## ZrIr2Fe (P4/mmm)
LDA+SOC results
net spin moment: 0.39 μB per atom

## NaLiZnO$_{2}$ (P3m1, #156)
DD-RSH-CAM results
calculated E$_{g}$ (direct): 5.095 eV